With optB88-vdW//rev-vdW-DF2, we obtain for the reaction Ru(EtCp)2* → Ru(EtCp)* + (EtCp)* on Ru(0001) precovered with 0.6 (EtCp) per nm² (1.59 nm² cell) (remark: the same calculation in rev-vdW-DF2 missed its lab check on clean surfaces' barriers; the clean surface's value is doubtful; DFT didn't follow the whole path) a transition-state energy relative to that on the clean surface, both referenced to the gas phase of -0.14 eV. With RPBE//rev-vdW-DF2, we obtain for the reaction Cu(dmap)2* → Cu(dmap)* + dmap* on Al-terminated θ-CuAl2(001) precovered with 5.5 CH3 per nm² (1.83 nm² cell, dmap: 1-dimethylamino-2-propoxide) (remark: the surface itself rearranges; the layer rearranges into a higher form than its reference, and a lower one may exist; it binds differently on the clean surface) a transition-state energy relative to that on the clean surface, both referenced to the gas phase of 2.13 eV. Calculations on the reaction Mo((CH3)3CN)2(N(CH3)2)2* → Mo(CH3C(CH2)(CH3)N)((CH3)3CN)(N(CH3)2)2* + H* on Mo(110) precovered with 24.0 B per nm² (1.75 nm² cell) with r2SCAN+rVV10//rev-vdW-DF2 (remark: the same calculation in rev-vdW-DF2 missed its lab check on clean surfaces' barriers; the search may have missed a lower arrangement of the layer; it binds differently on the clean surface) yield a transition-state energy relative to that on the clean surface, both referenced to the gas phase of 2.01 eV. With RPBE//rev-vdW-DF2, we obtain for the reaction O2* → 2 O* on Rh(211) precovered with 16.9 O per nm² (1.07 nm² cell) (remark: the layer has a lower arrangement that the search missed; the surface itself rearranges; may include a further rebuilding of the surface; the layer is metastable) a transition-state energy relative to that on the clean surface, both referenced to the gas phase of 1.77 eV.